formula, symmetry, measured, theory, remark, ΔE_f [eV atom⁻¹]
InSb3Te6, No. 6, -, PET-OMAD-S+D3(BJ) (machine-learned potential), -, -0.16
In2Ga3AlP6, No. 8, -, MACE-MPA-0 (machine-learned potential), -, -0.37
BaTiTe3, No. 194, -, DFT (PBE), -, -1.06
HfW3O8, No. 12, -, optB88-vdW, -, -2.49
AgAuHgSiTe4, No. 82, -, DFT-LDA, -, -0.05
Mg5HgSTe2Se3, No. 8, -, MACE-MPA-0 (machine-learned potential), -, -0.98
MgV2O6, No. 12, formation enthalpy = -526.19 kcal/mol (298 K), SCAN, doubtful: it includes the strain energy of another functional's geometry, -2.69
Cs4Bi3Cl3, No. 8, -, r2SCAN meta-GGA, -, -1.20